SnMoS4 in Cm / r2SCAN / density of states within about 0.2 eV of the Fermi energy 0.299 states/eV per atom
Pd2GdP2 (1 0 0) surface in I4/mmm, slab thickness = 6.2 Å / PBE (remark: doubtful) / density of states within about 0.2 eV of the Fermi energy 0.747 states/eV per atom / spin polarization near the Fermi level -28.75 %